Calculated properties

At the hybrid DFT (HSE06) level, N on O's site in amorphous In-Ga-Zn oxide (In:Ga:Zn = 2:2:1) (at an O site originally bonded to Ga at 1.85 Å, Ga at 1.86 Å, In at 2.25 Å, Fermi level at the conduction band minimum, against ½N2 and ½O2) (remark: a learned potential made the glass; not checked against measurements, and a related check on crystals missed; a single hole may be bound too weakly; one site in one model) shows a defect formation energy, q = 0 of 4.65 eV. According to LAK on r²SCAN geometries, an O atom (bonded to 1 In and 2 Ga at 1.85 to 2.09 Å) in a-In–Ga–Zn–O with cation ratio In:Ga:Zn = 2:3:1 (undefected host, quenched structure no. 2) (remark: such values missed their lab check; a learned potential made the glass) has a C_Q (e²qQ/h) of ¹⁷O of 4.70 MHz. According to r²SCAN-D4//ωB97X-D3(BJ), the gas-phase dissociation Rh(CNMe) → Rh + CNMe (CNMe: methyl isocyanide) (remark: not checked against measurements; a ground state's spin is unsure; an atom's spin-orbit lowering may be too small) has a bond dissociation energy (BDE) at 0 K of 2.33 eV. At the DFT (r2SCAN) level, the I2 stacking fault on (0001) in Si (P63/mmc) shows a fault energy per unit area of -75.2 mJ/m² and an unrelaxed fault energy of -70.9 mJ/m². According to HSE06 + Boltzmann transport with a constant relaxation time, Os<sub>2</sub>SrP<sub>2</sub> (I4/mmm) (at the r2SCAN equilibrium geometry) (remark: the same calculation in r2SCAN missed its lab check on Hall coefficients for a constant mean free path) has a low-field Hall coefficient R<sub>0</sub> for H ∥ a at T = 295 K of 4.28 ×10⁻¹⁰ m³/C, a low-field ordinary Hall coefficient R<sub>H</sub> at 295 K for B ∥ c of -10.0 ×10⁻¹⁰ m³/C and a directionally averaged low-field Hall coefficient R<sub>0</sub> at T = 295 K of -0.485 ×10⁻¹⁰ m³/C. According to r²SCAN+rVV10, non-polar orthorhombic (Pbcn) HfO2 with In on 6.25% of the cation sites and Ta on 6.25% of the cation sites (stress-free, one quasi-random Hf28In2Ta2O64 cell) has a V per cation of 36.39 Å3. According to hybrid DFT (HSE06), substitutional Si on the Hf site (Si<sub>Hf</sub>) in ordered Hf<sub>0.5</sub>Zr<sub>0.5</sub>O<sub>2</sub> (Pc) (polar orthorhombic phase, Hf and Zr in alternate (001) planes, charge +1, spin 1/2, about C1 symmetry, nucleus: Si with 4 O at 1.62 to 1.70 Å and 1 Zr at 2.94 Å, part of the defect, 3.3 Å from the atom with the most spin) (remark: the isotropic part lacks core polarization) has a ²⁹Si HFC A<sub>xx</sub> (principal value of smallest magnitude) of -0.14 MHz, a ²⁹Si hyperfine parameter A<sub>2</sub> (principal values ordered by magnitude) of 0.88 MHz and a ²⁹Si HF tensor principal value A<sub>ii</sub> (largest in magnitude) of 0.95 MHz. At the PBE0-D3(BJ)//ωB97X-D3(BJ) level, the gas-phase dissociative ionization e⁻ + BMe2(NMe2) → BMe2⁺ + NMe2 + 2 e⁻ (remark: not checked against measurements) shows a thermochemical reaction threshold ΔE(0 K) of 11.16 eV. At the r²SCAN+rVV10 level, Al cluster with 6 atoms on Co(0001) (not reacted with the substrate) (remark: this method missed its lab check; a larger cell may hold a lower, longer shape) shows an energy of the heaped or upright form less the flat-lying form of 1.16 eV. At the DFT (PBEsol) level, GaN in the NaCl (B1) structure containing 33.3% yttrium on the metal sites (unstressed, disorder represented by a single Ga<sub>32</sub>Y<sub>16</sub>N<sub>48</sub> quasirandom cell) (remark: the same calculation in HSE06 missed its lab check) shows a computed band gap (counting any defect levels) of 1.42 eV. According to HISS, a Si vacancy near the interface of SiO2 on Si(001) under 1.5% biaxial compression (site coordinated to 4 Si in the Si layer, 7.7 Å from interface 1, Fermi level at the top of the Si valence band, with respect to elemental Si) (remark: one site in one model; not checked against measurements) has a formation energy (q = +2) of 4.32 eV, a formation energy (q = +1) of 4.10 eV, a formation energy (q = 0) of 4.32 eV, a formation energy (q = -1) of 5.18 eV and a formation energy (q = -2) of 6.24 eV. At the HSE06-D3(BJ)//r²SCAN+rVV10 level, the etch step (*Ge)2(*GeH)SiH + H2O(g) → (*Ge)(*GeH)SiH(OH) + *GeH (H2O breaking the Si-Ge back bond) on (2×1)-reconstructed Si<sub>0.5</sub>Ge<sub>0.5</sub>(100) surface with each dimer atom terminated by one hydrogen atom (site: Si, initial bonds: H 1.49 Å, Ge 2.38 Å, Ge 2.39 Å, Ge 2.45 Å, bond broken: 2.39 Å, cell area: 1.22 nm²) (remark: not checked against measurements; one random arrangement of the alloy) shows an energy of adsorption before reaction (negative = favourable) of -0.22 eV, an E(product) − E(separated reactants) of 0.08 eV and a reaction energy ΔE at the best site identified (product minus isolated reactants) of 0.02 eV. At the PBEsol on rescaled r²SCAN geometries (VASP) level, Te on Sb's site at the intrinsic stacking fault on (111) in AlSb (F-43m) (charge +1, relative to its site in the bulk on the polar fault's lower-energy side) (remark: not checked against measurements; uncertain by about 0.005 eV from the potential step across the fault) shows a relative defect energy ΔE at a hexagonal (h) site 0.5 Å from the fault mid-plane towards the anion-polar face of -0.007 eV and a site energy at 3.1 Å from the fault center toward the cation face (hexagonal stacking) of -0.006 eV. According to r²SCAN+rVV10//rev-vdW-DF2, WCl<sub>4</sub> on W(110) (remark: the same calculation in rev-vdW-DF2 missed its lab check on binding energies) has a Gibbs adsorption energy within the harmonic approximation at 200 °C and 10 Pa of -4.11 eV, a Gibbs adsorption energy within the harmonic approximation at 300 °C and 10 Pa of -3.81 eV and a Gibbs adsorption energy within the harmonic approximation at 400 °C and 10 Pa of -3.52 eV. According to rev-vdW-DF2, the reaction CH3O* → HCHO* + H* on Si-terminated IrSi(011) (axes b < a < c) (remark: not checked against measurements) has a reaction energy with each species adsorbed separately of 0.35 eV. At the ωB97X-D3(BJ) level, gaseous HfH2⁻ (doublet, anion of: hafnium dihydride) shows a mode 1 harmonic frequency (3 modes sorted low to high) of 340 cm-1, a mode 2 harmonic frequency (3 modes sorted low to high) of 1333 cm-1 and a mode 3 harmonic frequency (3 modes sorted low to high) of 1448 cm-1.